{"compound": "interstitial H in the near-interface region of the Al2O3/As-terminated GaAs(001) system", "system": "7.3 Å into the GaAs from interface 2, the lower As-terminated (001) face of GaAs against Al2O3, bonded to 1 As + 1 Ga at charge +1, bonded to 1 Ga at charge -1", "method": "TASK", "remark": "one site in one model; a metastable level in HSE06; its depth differs with its charge; the same calculation in HSE06 missed its lab check", "transition level above valence band of GaAs (0/-1) [eV]": 0.50}